Computed values

When TbPS4 [I4_1/acd] is calculated with r2SCAN, the energy spacing of the two uppermost valence bands is 0.00 eV. We ran r2SCAN+rVV10 on beta-Hg(IO3)2 and found that its energy spacing of the two uppermost valence bands is 0.12 eV.